MoS2 (2H polytype, P63/mmc) containing 7.7×10²⁰ Se atoms per cm³ on 2.08% of its S lattice sites, layered bulk, neutral dopants in a periodic supercell, undoped r2SCAN+rVV10 lattice parameters, without SOC by TASK on r²SCAN+rVV10 geometries (remark: not checked against measurements) => dopant-induced VB edge shift (host-core reference) -0.001 eV, fraction of spectral weight preserved at the valence band edge 100 %, percentage contribution of selenium to the valence band maximum (VBM) 0.5 %
a-InGaZnO4 (cooling rate 270 K/ps), Zn atom (neighbours O at 1.91, 1.99 and 2.03 Å; H at 1.70 Å; nearest metal Zn at 2.87 Å; 1.7 Å from the defect) at an O vacancy holding one H (charge -1; as H on metal; the missing O was bonded to 1 In, 1 Ga and 2 Zn; nearest metals Ga at 1.7 Å, Zn at 1.9 Å, In at 2.1 Å, Zn at 2.2 Å and Zn at 3.4 Å) by LAK on r²SCAN geometries (remark: such values missed their lab check; a learned potential made the glass; metals trap two of the electrons, and in HSE06 such forms are almost never as stable as charge +1) => ⁶⁷Zn NQCC (C_Q) 20.9 MHz, asymmetry ηQ of the quadrupole coupling tensor 0.51
4H-SiC (P63mc, #186), Zn at the Si position (Zn_Si), polytype 4H, h site of the Si sublattice, defect charge -1, spin moment 1 μB by r2SCAN (remark: rough, as its electronic state depends on the k-points) => on-site IFC of Zn (softest axis) 8.4 eV/Å², middle eigenvalue of the on-site force-constant matrix of Zn 13.5 eV/Å², on-site force constant of Zn along the stiffest direction 14.3 eV/Å²
adsorbed CH3I on Al-terminated Ni2Al3(10-11) by optB88-vdW//rev-vdW-DF2 (remark: the same calculation in rev-vdW-DF2 missed its lab check) => binding energy to the surface (negative if bound) -0.71 eV, formation energy (gas-phase references: CH4, HI, H2) -0.08 eV
ordered Mg0.75Cd0.25Te (P-43m, #215), W interstitial (W_i), chemically ordered alloy by HSE06 (remark: a lower state may be missing; a charge may not be stable; this method missed its lab check on levels) => zero-phonon line (ZPL) for hole capture at q = +1 1.48 eV, structural relaxation energy after a defect of charge +1 captures a hole 0.25 eV, mean phonon energy Eph for capture of a hole by the +1 charge state 27 meV, S (Huang–Rhys, lower bound) for h⁺ capture at q = +1 9.1, classical activation barrier to radiationless hole capture at a centre of charge +1 1.53 eV, photoluminescence peak energy for radiative recombination of a valence-band hole with the defect in charge state +1 1.23 eV
monoclinic ZrO2, C at the O position paired with Y at the Zr position (C_O–Y_Zr), charge 0, at a 3-fold site of O, C1 symmetry, local vibrational mode: the only one, mainly a stretch of O-C by r2SCAN (remark: its lab check passed, but had no case like this) => ¹²C→¹³C isotope shift of the harmonic frequency for the defect's C atom -23.0 cm⁻¹, ¹⁶O → ¹⁸O isotope shift of the harmonic frequency for an O atom 1.45 Å from the defect C atom -14.5 cm⁻¹
zircon-type ZrSiO4, diffusion of O-site C via O vacancies, path: the lowest for long-range travel, charge -2 by HSE06 (remark: not checked against measurements) => migration barrier Em 4.09 eV, migration volume ΔVm = ∂Em/∂P -10.8 Å³, strain derivative of the migration barrier for biaxial strain in the (001) plane (tensile positive) 364 meV/%, change in migration barrier per unit tensile strain, uniaxial stress along [100] 174 meV/%
OH-terminated Si(111) (one OH per top-layer Si), etch step (*Si)3Si(OH) + HF(g) + HF(g) → (*Si)2SiF(OH) + *SiH + HF(g) (HF breaking the Si-Si back bond, with a second HF as the proton's relay), 1.15 nm² slab model by transition-state theory on rev-vdW-DF2//r²SCAN+rVV10 (remark: r2SCAN+rVV10 missed its lab check on barriers) => log10 of the rate constant in s⁻¹ for reaction from the adsorbed state at 25 °C -17.5, log10 of the rate constant in s⁻¹ for reaction from the adsorbed state at 250 °C -3.9, log10 of the rate constant in s⁻¹ for reaction from the adsorbed state at 600 °C 3.5
Al8SbAs7 (F-43m), Ru on Al's site, an ordered alloy, on the 16e site with 3 As + 1 Sb neighbours at a mean 2.49 Å, with the pure elements as reservoirs by rev-vdW-DF2 with HSE06 band edges (remark: not checked against measurements) => formation energy with the Fermi level at midgap 2.63 eV, stable charge state q at midgap EF 1 e
2H-AlN, S at the N position paired with Zn at the Al position (S_N–Zn_Al), lowest-energy configuration for each charge state by DD-r²SCAN (remark: not checked against measurements) => lowest eigenvalue of the elastic dipole tensor in charge state +1, with the Fermi level at the VBM (positive for lattice expansion) 17.9 eV, P2 (principal elastic dipole components ordered P1 ≤ P2 ≤ P3, positive = expansive), q = +1, EF = E_VBM 20.8 eV, most positive principal value of the elastic dipole tensor for charge state +1, Fermi level pinned at the VBM (positive for an expansive defect) 24.1 eV
free-standing (-111) slab of monoclinic (P21/c) Hf0.5Zr0.5O2 with 6 cation layers, alternating Hf and Zr planes, 2 H2O adsorbed per 44 Å² cell on each surface by r²SCAN+rVV10 (remark: not checked against measurements; sensitive to the arrangement of H) => average bond length d of OH with 2 cation neighbors on the higher-vacuum-level side 2.20 angstrom, avg. Bader charge of 2-fold cation-coordinated OH on the slab face with higher E_vac -0.69 e, mean bond length of H2O with 1 nearest-neighbour cation at the face of higher vacuum energy 2.31 angstrom, mean net charge per H2O from Bader analysis (bound to 1 cation, higher-vacuum-level face) 0.01 e
0.8 O per nm² adsorbed on Ge(100)-(2×1) with both atoms of every dimer singly capped by Cl, A = 1.28 nm² per surface cell by r²SCAN+rVV10 (remark: a rebuilt layer, which a real surface needn't reach) => mean net atomic charge (Bader) before modification, surface Ge that gains 1 added O neighbours 0.52 e, average Bader charge on surface Ge atoms with 1 added O, after surface modification 1.14 e, mean d(Ge–Ge) of intact back bonds, pre-modification, surface Ge receiving 1 added O 2.448 angstrom, mean Ge–Ge back-bond length after modification, intact back bonds of surface Ge bonded to 1 added O 2.437 angstrom
AlBr2Cl adsorbed on Al-terminated D023-ZrAl3(110) by RPBE//rev-vdW-DF2 (remark: the same calculation in rev-vdW-DF2 missed its lab check) => binding energy to the surface (negative if bound) -1.43 eV, ΔEf [Al(s), HBr(g), HCl(g), H2(g) reference] -4.33 eV
cubic BAs, Mn_i diffusion, path: the lowest for long-range travel, charge 0 by r2SCAN (remark: not checked against measurements) => lowest principal component of the activation elastic dipole tensor, transition state minus the orientation average of the ground state (positive if the crystal expands) -2.4 eV, intermediate principal value of the saddle-point elastic dipole tensor relative to the orientation-averaged ground state (positive = expansive) 3.2 eV, max. principal value of the migration dipole tensor, transition state minus orientational average of the ground state (> 0 for expansion) 13.9 eV
zinc-blende GaAs (F-43m), Ga on As's site, in its lowest form at each charge by r2SCAN => lowest eigenvalue of the elastic dipole tensor in charge state -1, with the Fermi level at the VBM (positive for lattice expansion) -2.0 eV, P2 (principal elastic dipole components ordered P1 ≤ P2 ≤ P3, positive = expansive), q = -1, EF = E_VBM 4.0 eV, most positive principal value of the elastic dipole tensor for charge state -1, Fermi level pinned at the VBM (positive for an expansive defect) 4.0 eV
V_O near the SiO2/Si(001) interface, model 3, 0.9 Å into the Si from interface 1, total charge 0, reaction: Si-Si + H2O → Si-OH + H-Si by r²SCAN + transition-state theory with a kT/h prefactor (remark: one path at one site in one model; the bonds that change differ from those named; not checked against measurements) => common logarithm of the zero-point-corrected back-reaction rate in s⁻¹ at 125 °C -6.1, common logarithm of the zero-point-corrected back-reaction rate in s⁻¹ at 400 °C 1.9
V2N (P-31m, #162), Si at the vanadium position (Si_V), chemical potentials bounded by the elemental phases or spontaneous vacancy formation, competing compounds not considered by RPBE on r²SCAN geometries (remark: not checked against measurements) => Si impurity formation energy in the V-rich limit, referenced to bulk Si 2.47 eV, Si impurity formation energy in the N-rich limit, referenced to bulk Si 1.20 eV
Mg,W-codoped polar orthorhombic Hf0.5Zr0.5O2 (Pca2₁) with 6.25% Mg and 6.25% W on the cation sites, fully relaxed, single Hf14Zr14Mg2W2O64 SQS by r²SCAN+rVV10 => effective number of nearest neighbors of W 6.3, mean bond distance of W to its bonded neighbours 1.969 angstrom, effective number of nearest neighbors of O 3.3, mean bond distance of O to its bonded neighbours 2.114 angstrom
corundum (Al2O3), Mo at the Al position (Mo_Al), charge +1, spin 1, about C1 symmetry, nucleus: Al with 6 O at 1.83 to 1.99 Å, 3.54 Å from the atom with the most spin, mean of 2 alike by PBEsol on HSE06 geometries => quadrupole coupling constant CQ(²⁷Al) 2.65 MHz, site spin magnetisation (Voronoi-cell integration) 0.005 electrons
Hf(N(CH3)2)4 adsorbed on Si-terminated HfSi(210) (axes b < c < a) by optB88-vdW//rev-vdW-DF2 (remark: the same calculation in rev-vdW-DF2 missed its lab check) => binding energy to the surface (negative if bound) -2.88 eV, ΔEf [Hf(s), CH4(g), NH3(g), H2(g) reference] 2.49 eV
alpha-cristobalite SiO2 (101) surface carrying 4.9 × 10¹⁴ single silanols/cm², loss peak (mostly the antisymmetric deformation of CH3 bonded to Si) in the infrared difference spectrum (after less before, reacting groups only, field normal to the surface, 20 cm-1 line width) of the step O-SiMe3* + GaMe3 → O-GaMe2* + SiMe4 (earlier: SiMe3(NMe2) binds at O-H and loses NMe2 as HNMe2), A_cell = 1.6 nm² by r²SCAN+rVV10 (remark: such values missed their lab check in r2SCAN+rVV10; the product may have lower forms) => harmonic wavenumber 1466 cm⁻¹
reaction NiCp(NO)* → Ni(cyclo[CCHCHCHCH])(NO)* + H* on Si-terminated NiSi2(111) precovered with 7.8 Cl per nm², lateral cell area: 1.15 nm² by harmonic transition-state theory on r²SCAN+rVV10//rev-vdW-DF2 (remark: the same calculation in rev-vdW-DF2 missed its lab check on clean surfaces' barriers; the surface itself rearranges; the layer rearranges into a higher form than its reference, and a lower one may exist; any barrier to entering the layer is left out; may be too fast, as any rise to the separated fragments isn't counted) => log₁₀ of the reaction probability per gas-surface collision at 300 °C, without blocking by the layer -20.6
entrance-channel complex of the gas-phase Al(C2H5)2(OH) + H2O → Al(C2H5)(OH)2 + C2H6 protolysis, multiplicity = 1 by PBE0-D3(BJ)//ωB97X-D3(BJ) (remark: not checked against measurements) => enthalpy minus the summed enthalpies of the isolated reactants, all at 298 K -71.7 kJ mol⁻¹
LiF (Fm-3m), (111) surface, 16.1 Å slab, with a stepped cut in a cell of 5.64 × 5.64 Å at 60° by r2SCAN (remark: a lower structure may be missing; may depend on the slab's thickness; may be a surface state) => depth of the highest occupied level below the vacuum level, smaller of 2 distinct values 6.86 eV, ionization potential, higher of its 2 distinct values 8.72 eV